Simulation summary

* orthorhombic EuCuSn2 (Cmcm, no. 63): r2SCAN Sn 5s PDOS per atom integrated over occupied states 1.4, Sn 5s-band center vs. EF (occupied states) -7.64 eV, Sn 5p PDOS per atom integrated over occupied states 2.9, Sn 5p-band center vs. EF (occupied states) -2.87 eV
* orthorhombic Ag3Br3F (Cmcm, no. 63): r²SCAN+rVV10 Ag 4d PDOS per atom integrated over occupied states 9.8, Ag 4d-band center vs. EF (occupied states) -2.72 eV, Br 4p PDOS per atom integrated over occupied states 5.4, Br 4p-band center vs. EF (occupied states) -2.87 eV, F 2p PDOS per atom integrated over occupied states 5.7, F 2p-band center vs. EF (occupied states) -3.59 eV
* MnCoP2 (P21/m): r2SCAN Mn 3d PDOS per atom integrated over occupied states 6.0, Mn 3d-band center vs. EF (occupied states) -2.47 eV, Co 3d PDOS per atom integrated over occupied states 8.0, Co 3d-band center vs. EF (occupied states) -2.44 eV, P 3p PDOS per atom integrated over occupied states 3.6, P 3p-band center vs. EF (occupied states) -5.06 eV
* rhombohedral YbZrAs2 (R-3m, no. 166): r2SCAN Yb 5d PDOS per atom integrated over occupied states 2.0, Yb 4f PDOS per atom integrated over occupied states 13.7, Yb 4f-band center vs. EF (occupied states) -0.30 eV, Zr 4d PDOS per atom integrated over occupied states 2.8, As 4s PDOS per atom integrated over occupied states 1.4, As 4s-band center vs. EF (occupied states) -10.95 eV
* orthorhombic SrRhIr (Imma, no. 74): r2SCAN Rh 4d PDOS per atom integrated over occupied states 8.5, Rh 4d-band center vs. EF (occupied states) -1.95 eV, Ir 5d PDOS per atom integrated over occupied states 8.1, Ir 5d-band center vs. EF (occupied states) -2.41 eV
* orthorhombic Ce4ON3 (Cmmm, no. 65): r2SCAN N 2p PDOS per atom integrated over occupied states 3.9, N 2p-band center vs. EF (occupied states) -2.99 eV
* rhombohedral Na2LiAlH6 (R-3, no. 148): r2SCAN Al 3p PDOS per atom integrated over occupied states 2.2, aluminum 3p band centre (filled states only, valence band top at zero) -3.29 eV, H 1s PDOS per atom integrated over occupied states 1.4, hydrogen 1s band centre (filled states only, valence band top at zero) -2.53 eV
* tetragonal MgInGaSe4 (I-4, no. 82): r²SCAN+rVV10 In 5s PDOS per atom integrated over occupied states 1.0, indium 5s band centre (filled states only, valence band top at zero) -5.68 eV, In 5p PDOS per atom integrated over occupied states 1.6, Ga 4s PDOS per atom integrated over occupied states 1.0, gallium 4s band centre (filled states only, valence band top at zero) -6.87 eV, Ga 4p PDOS per atom integrated over occupied states 1.8
* rhombohedral EuGa2As2O7 (R32, no. 155): r2SCAN Eu 5d PDOS per atom integrated over occupied states 0.7, europium 5d band centre (filled states only, valence band top at zero) -6.65 eV, Eu 4f PDOS per atom integrated over occupied states 7.0, europium 4f band centre (filled states only, valence band top at zero) -0.04 eV, Ga 4s PDOS per atom integrated over occupied states 0.5, gallium 4s band centre (filled states only, valence band top at zero) -9.81 eV
* tetragonal Zr2Ru5AlB2 (P4/mbm, no. 127): r2SCAN Zr 4d PDOS per atom integrated over occupied states 2.8, Zr 4d-band center vs. EF (occupied states) -2.62 eV, Ru 4d PDOS per atom integrated over occupied states 7.3, Ru 4d-band center vs. EF (occupied states) -2.48 eV, Al 3p PDOS per atom integrated over occupied states 2.2, Al 3p-band center vs. EF (occupied states) -3.01 eV
* monoclinic Ba2Mn2P2N (C2/m, no. 12): r2SCAN Ba 5p PDOS per atom integrated over occupied states 6.0, Ba 5p-band center vs. EF (occupied states) -13.14 eV, Mn 3d PDOS per atom integrated over occupied states 5.5, Mn 3d-band center vs. EF (occupied states) -2.64 eV, P 3p PDOS per atom integrated over occupied states 4.4, P 3p-band center vs. EF (occupied states) -2.58 eV
* Ba2Mg4Zn3In (P-4m2): r2SCAN Ba 5p PDOS per atom integrated over occupied states 6.0, Ba 5p-band center vs. EF (occupied states) -13.83 eV, Zn 3d PDOS per atom integrated over occupied states 10, Zn 3d-band center vs. EF (occupied states) -7.25 eV, In 5s PDOS per atom integrated over occupied states 1.7, In 5s-band center vs. EF (occupied states) -5.29 eV